## gaseous MnCp(CO)(SMe2), name: carbonyl(cyclopentadienyl)(dimethyl sulfide)manganese
ωB97M-V//ωB97X-D3(BJ) results
Mn 3d AO contribution to the ionized MO (vertical ionization): 69 %
C 2p AO contribution to the ionized MO (vertical ionization): 18 %
O 2p AO contribution to the ionized MO (vertical ionization): 11 %
r.m.s. radius of the orbital that loses an electron on vertical ionisation: 1.4 Å

## decomposition of Al(CH3)3* to Al(CH3)2* + CH3* on F-covered Al/Ir-terminated IrAl(110) at 9.8 F/nm², 1.02 nm² surface supercell
r2SCAN+rVV10//rev-vdW-DF2 results
remark: the same calculation in rev-vdW-DF2 missed its lab check on clean surfaces' barriers; the layer has a lower arrangement that the search missed; the surface itself rearranges; the layer rearranges into a higher form than its reference, and a lower one may exist; the search may have missed a lower arrangement of the layer; may include a further rebuilding of the surface; the clean surface was searched harder than the layer; an earlier saddle may be higher; the clean surface's value is doubtful; it binds differently on the clean surface
coverage-induced shift of the transition-state energy from its clean-surface value, both relative to the gas phase: -0.83 eV

## HfZrO4 (Pc), Y on Zr's site next to a vacancy of O, on the O site with 1 Hf + 2 Zr neighbours at a mean 2.11 Å, net spin 1 μB at charge -2 and 0 μB at charge -3
HISS results
remark: one charge is never the lowest (negative U); the pair isn't bound at some charges; this method missed its lab check
(2-/3-) triple acceptor level above the valence band: 6.03 eV
(2-/3-) triple acceptor level below the conduction band: 0.47 eV

## SiH2Cl2 adsorbate on the Si-terminated (011) surface of PtSi (axis setting b < a < c) precovered with 15.8 Si atoms per nm², 1.58 nm² surface supercell
optB88-vdW//rev-vdW-DF2 results
remark: the same calculation in rev-vdW-DF2 missed its lab check on clean surfaces; the search may have missed a lower arrangement of the layer
binding energy to the surface (negative if bound): -0.51 eV
adsorption energy penalty vs. the clean surface (positive = weaker binding): -0.05 eV

## the reaction CuI* → Cu* + I* on Al/Cu-terminated θ-CuAl2(101)
r2SCAN+rVV10//rev-vdW-DF2 results
remark: the same calculation in rev-vdW-DF2 missed its lab check
activation energy (E_a) relative to the adsorbed reactant state: 0.05 eV
apparent activation energy relative to the gas-phase reactant: -3.80 eV

## stibnite Sb2S3, copper at an interstitial site
r2SCAN+rVV10 with HSE06 band edges results
remark: a lower state may be missing
lowest stable charge state: -3 e

## orthorhombic antipolar Hf0.5Zr0.5O2 (space group No. 61, Pbca) containing strontium on 3.12% and tantalum on 6.25% of its cation sites, fully relaxed, single Zr15Hf14Ta2SrO64 SQS
r2SCAN+rVV10 results
effective coordination of Ta atoms: 6.7
mean Ta bond length: 2.049 Å
effective coordination of Hf atoms: 6.8
mean Hf bond length: 2.135 Å
effective coordination of Zr atoms: 6.8
mean Zr bond length: 2.147 Å

## the reaction Zr(MeCp)2* → Zr(cyclo[C(CH2)CHCHCHCH])(MeCp)* + H* on Al-terminated D023-ZrAl3(110)
optB88-vdW//rev-vdW-DF2 results
remark: this method puts whole depositions too far uphill
reaction energy at infinite separation of the adsorbed species: 0.44 eV